| formula | symmetry | system | functional | remark | result |
|---|---|---|---|---|---|
| Heusler Ga2IrLi | - | -3% biaxial strain in the (001) plane | BLYP | doubtful | ΔE vs. the undeformed cell 4.142 meV per atom |
| ZrSSe | P-6m2 | - | GFN1-xTB (tight binding) | doubtful: it relaxed to a cell whose proportions differ from the given one's by over 8% | volume per atom 22.4 Å³ per atom |
| Cu2LiRbTe2 | P-3m1 | - | WC | - | m_h* (harmonic average over directions) 0.245 m_e |
| ordered Sn0.5Ge2.5N4 | R-3m | +2% uniaxial strain along [1-100] | PBE | - | unit cell dimension a 6.049 Å; unit-cell edge length c 14.72 Å; density 6.425 g/cm3; mean distance to the closest neighbouring atom 1.970 Å; minimum distance from Ge to its nearest neighbors 1.918 Å; largest Ge–ligand distance in the first coordination shell 2.087 Å |